Computed values

Q: What does r2SCAN+rVV10 give for the reaction Zr* + 4 F* + Hacac(g) → Zr vacancy + ZrF3(acac)(g) + HF(g) at a top Zr atom (originally bonded to already come out onto the surface, 6.4 Å from its site, and has 6 F) on fluorinated m-ZrO₂(1̄11) with 18.0 F/nm² (with surface reconstruction, 1.33 nm² surface cell) (remark: this method missed its lab check on which materials etch; the surface has many rebuilt forms, and lower ones may exist; the surface is metastable, as it has a lower form)?
A: The net reaction energy per atom removed is 2.30 eV.